AlGeO$_3$ (No. 162) by r2SCAN -> magnetic moment 0.00 Bohr magnetons per atom
Bi$_3$ScO$_6$ (No. 148) by r2SCAN -> bulk modulus K 86 GPa
Zr$_2$Fe$_3$Ga (No. 194) by r2SCAN -> maximum local magnetic moment 2.45 Bohr magnetons, magnetization 0.00 T, modulus of the electron spin polarization P(E$_F$) 0.00 %, energy of the lowest non-ferromagnetic order relative to the ferromagnetic state -22 meV per magnetic atom
ilmenite-type CuVO3 (R-3) by r2SCAN+rVV10 (remark: without LO-TO splitting) -> maximum zone-center phonon frequency (no LO-TO splitting) 712 1/cm
antifluorite Rb2O (Fm-3m) by r2SCAN -> relative total energy ΔE of the rutile structure 60 meV atom⁻¹
Ga2GeO5 (Pnnm) by HSE06 -> theoretical electronic band gap 4.50 eV
YPt3Ge (P4mm) by the RPA on formation and cohesion (on r2SCAN's orbitals) -> cohesive energy in the random-phase approximation 5.90 eV/atom, formation energy from exact exchange plus RPA correlation (EXX+RPA) -0.93 eV/atom
NaCa$_3$Fe$_3$AlSi$_8$O$_{24}$ (No. 1) by derived from the RPA on the spins' coupling (on r2SCAN+U's orbitals) (remark: too small to rank the orders) -> abs(ΔE$_{RPA}$) between FM and the lowest-lying non-FM ordering 0.4 meV per magnetic atom
Au$_2$ZnGa$_2$ (No. 194), (0001) facet by r2SCAN -> surface formation energy 0.77 J m⁻²
Li$_2$MgSiS$_4$ (No. 31) by HSE06 -> theoretical electronic band gap 4.50 eV
YZr$_4$N$_4$ (No. 12) by r2SCAN -> ΔH$_f$ -1.73 eV/atom
Ti$_6$O (No. 163), (11$\bar{2}$4) facet by r2SCAN -> work function Φ 3.49 eV